Calculated properties

compound  space group  theory  remark  result
Cu3Au-type NbIr$_3$(110)/cubic CeO$_2$(110) stack  -  r²SCAN+rVV10  -  minimum interfacial distance 2.03 Å; potential step due to the interface dipole 1.33 eV
P-3m1 PtSe2(0001) on F-43m BeTe(110)  -  r²SCAN+rVV10  this method failed a lab check: work of separation  interface separation energy 0.229 J/m2
trigonal MgCl$_2$(0001)/cubic GaSb(110) stack  -  r²SCAN+rVV10  -  interface separation energy 0.139 J/m2; minimum interfacial distance 3.64 Å; potential step due to the interface dipole -0.0530 eV
Sc4CN3  P4/mmm  r2SCAN  -  theoretical density 4.14 g/cc; energy above the lowest-energy combination of other phases 116 meV/atom; cohesive energy E$_c$ 6.43 eV/atom; density of states at the Fermi level 0.30 per eV per atom
C15 PrPt$_2$(111)/trigonal BaMg$_2$Sb$_2$(0001) stack  -  r²SCAN+rVV10  -  minimum interfacial distance 2.62 Å; potential step due to the interface dipole -1.03 eV
interface of In$_{0.375}$Ga$_{0.625}$As$_{0.75}$P$_{0.25}$ with In$_{0.375}$Al$_{0.3125}$Ga$_{0.3125}$P grown on GaAs(001)  -  HSE06 + SOC  -  CBO (second layer relative to the first layer) 0.340 eV; VBO (first layer relative to the second layer) 0.660 eV; computed band gap E$_g$ of the first layer 1.10 eV; computed band gap E$_g$ of the second layer 2.10 eV
cubic Li$_2$Te(111) on orthorhombic PbBr$_2$(001)  -  r²SCAN+rVV10 with HSE06 band edges  -  VBO (film relative to the substrate) 1.88 eV; CBO (film relative to the substrate) 1.28 eV
C49 ZrSi$_2$(010)/hexagonal AlN(10-10) stack, lattice match 2  -  r²SCAN+rVV10  this method failed a lab check: work of separation  interface separation energy 2.15 J/m2
F-43m InAs(110) on P-62m SrAs(10-10)  -  r²SCAN+rVV10 with HSE06 band edges  -  VBO (film relative to the substrate) 0.0772 eV; CBO (film relative to the substrate) -0.203 eV
Mo-doped Al at 900 K  -  r2SCAN  -  solute misfit volume -2.62 Å³
Mn5Si3-type Ti$_5$Si$_3$(0001)/cubic CdF$_2$(111) stack  -  r²SCAN+rVV10  -  minimum interfacial distance 1.98 Å; potential step due to the interface dipole -1.24 eV
Co(0001) bonded to In$_2$O$_3$(110) (bixbyite type)  -  r²SCAN+rVV10 with HSE06 band edges  -  E$_c$ − E$_F$ at the interface -0.260 eV
rhombohedral Al$_2$O$_3$(01-12)/orthorhombic Ge$_2$ON$_2$(010) stack  -  r²SCAN+rVV10  -  interface separation energy 2.09 J/m2; minimum interfacial distance 1.85 Å; potential step due to the interface dipole -0.736 eV
Ti4Ni2O  R3m  r2SCAN  -  E$_f$ -1.10 eV/atom
P-3m1 PtSe2(0001) on P-4m2 AlInAs2(100) [zincblende (110)]  -  r²SCAN+rVV10 with HSE06 band edges  this method failed a lab check: a barrier's change between two metals on one substrate  E$_c$ − E$_F$ at the interface 0.850 eV; E$_F$ − E$_v$ at the interface 0.548 eV
cubic CuCl(100)/orthorhombic AlGaN$_2$(100) [wurtzite (11-20)] stack  -  r²SCAN+rVV10  -  interface separation energy 1.32 J/m2; minimum interfacial distance 1.88 Å; potential step due to the interface dipole -0.231 eV